First-principles data

According to ωB97M-V//r2SCAN+rVV10, methoxo(methyl)bis(methylcyclopentadienyl)hafnium adsorbed on SiO2 (amorphous, dried, strained exposed Si, 1.4 free OH/nm²) (1.45 nm² cell) (remark: not checked against measurements; one patch of a glass that a learned potential made; the slab has a lower form) has a non-dissociative adsorption energy (negative if bound) of -2.40 eV. According to rev-vdW-DF2//r2SCAN+rVV10, (2,4-dimethylpentadienyl)(ethylcyclopentadienyl)ruthenium adsorbed on a full inhibitor layer of ethanol (bound by EtOH → C2H5O* + ½ H2; 5.7 per nm²) on bare Ru(0001) (1.57 nm² cell) (remark: not checked against measurements) has a non-dissociative adsorption energy (negative if bound) of -0.53 eV. According to optB88-vdW//r2SCAN+rVV10, Mo(CO)6 adsorbed on a full inhibitor layer of pyrrole (bound by pyrrole → C4H4N* + ½ H2; 3.9 per nm²) on clean (100)-oriented TiN surface (1.78 nm² cell) (remark: not checked against measurements; the inhibitors move aside, over an unknown barrier) has a non-dissociative adsorption energy (negative if bound) of -0.71 eV. According to optB88-vdW//r2SCAN+rVV10, tris(tert-butoxy)(hydroxy)silane adsorbed on a full inhibitor layer of butanethiol (bound by BuSH → C4H9S* + ½ H2; 6.1 per nm²) on bare Cu(111) (1.48 nm² cell) (remark: not checked against measurements) has a non-dissociative adsorption energy (negative if bound) of -0.82 eV. At the rev-vdW-DF2//r2SCAN+rVV10 level, (cyclopentadienyl)tris(dimethylamido)zirconium adsorbed on a full inhibitor layer of butanethiol (bound by BuSH → C4H9S* + ½ H2; 6.1 per nm²), less one molecule per cell, on W (110), bare (1.48 nm² cell) (remark: not checked against measurements; the reference layer relaxed to a lower form) shows a non-dissociative adsorption energy (negative if bound) of -0.55 eV. According to optB88-vdW//r2SCAN+rVV10, tris(methylcyclopentadienyl)yttrium adsorbed on a full inhibitor layer of butanethiol (bound by BuSH + OH* → C4H9S* + H2O; 3.3 per nm²), less one molecule per cell, on amorphous HfO2 with 6.7 OH per 100 Å² of surface (1.19 nm² cell) (remark: not checked against measurements; one patch of a glass that a learned potential made) has a non-dissociative adsorption energy (negative if bound) of -1.65 eV. At the HSE06-D3(BJ)//r2SCAN+rVV10 level, HfCl4 adsorbed on OH/H2O-terminated GaN(0001), with OH on 3/4 and H2O on 1/4 of the topmost Ga atoms (1.05 nm² cell) (remark: not checked against measurements; includes a surface proton's move; the polar slab has an unscreened field; the slab has a lower form) shows a non-dissociative adsorption energy (negative if bound) of -2.29 eV. According to rev-vdW-DF2//r2SCAN+rVV10, tricarbonyl(trimethylenemethane)ruthenium adsorbed on a full inhibitor layer of pivalic acid (bound by tBuCOOH + NH2* → C5H9O2* + NH3; 3.4 per nm²) on amorphous Si3N4 with 4.3 NH2 and 4.3 NH per nm² (1.16 nm² cell) (remark: not checked against measurements; one patch of a glass that a learned potential made; the slab has a lower form) has a non-dissociative adsorption energy (negative if bound) of -0.38 eV. At the optB88-vdW//r2SCAN+rVV10 level, MoO2Cl2 adsorbed on a full inhibitor layer of pinacolborane (bound by HBpin + H* → BC6H12O2* + H2; 2.7 per nm²), less one molecule per cell, on amorphous Al2O3 with 7.2 OH per 100 Å² of surface (1.11 nm² cell) (remark: not checked against measurements; includes a rearrangement of the surface; one patch of a glass that a learned potential made; the slab has a lower form) shows a non-dissociative adsorption energy (negative if bound) of -1.40 eV. At the HSE06-D3(BJ)//r2SCAN+rVV10 level, (1,3-cyclohexadiene)(p-cymene)ruthenium adsorbed on amorphous MoO3 with 4.1 OH per nm² (a model of molybdenum's native oxide) (1.46 nm² cell) (remark: not checked against measurements; one patch of a glass that a learned potential made) shows a non-dissociative adsorption energy (negative if bound) of -1.80 eV. According to rev-vdW-DF2//r2SCAN+rVV10, H2O adsorbed on a full inhibitor layer of (dimethylamino)trimethylsilane (bound by SiMe3(NMe2) → SiC5H14N* + ½ H2; 2.0 per nm²) on Co (0001), bare (1.47 nm² cell) (remark: r2SCAN+rVV10 missed its lab check on layers' densities and losses) has a non-dissociative adsorption energy (negative if bound) of -0.40 eV. At the optB88-vdW//r2SCAN+rVV10 level, MoO2Cl2 adsorbed on a full inhibitor layer of (dimethylamino)trimethylsilane (bound by SiMe3(NMe2) → SiC5H14N* + ½ H2; 1.9 per nm²), less one molecule per cell, on Ir (111), bare (1.59 nm² cell) (remark: not checked against measurements) shows a non-dissociative adsorption energy (negative if bound) of -2.07 eV. At the HSE06-D3(BJ)//r2SCAN+rVV10 level, HfCl4 adsorbed on a full inhibitor layer of 3-hexyne (bound by hexyne + H* → C6H11*; 2.8 per nm²) on native copper oxide modeled as Cu2O(100) with 5.6 bridging OH nm⁻² (1.43 nm² cell) (remark: not checked against measurements; includes a rearrangement of the surface; it binds more strongly between the inhibitors) shows a non-dissociative adsorption energy (negative if bound) of -1.39 eV. According to rev-vdW-DF2//r2SCAN+rVV10, bis(ethylcyclopentadienyl)ruthenium adsorbed on Mo(110)-(2×1)-O (0.5 ML, threefold hollow sites) (1.12 nm² cell) (remark: not checked against measurements) has a non-dissociative adsorption energy (negative if bound) of -0.93 eV. At the r2SCAN+rVV10 level, MoO2Cl2 adsorbed on a full inhibitor layer of bis(dimethylamino)dimethylsilane (bound by SiMe2(NMe2)2 → SiC4H12N* + C2H6N*; 1.3 per nm²) on bare C54-TiSi2(001) (1.57 nm² cell) (remark: not checked against measurements; includes a rearrangement of the surface; the slab has a lower form) shows a non-dissociative adsorption energy (negative if bound) of -4.98 eV.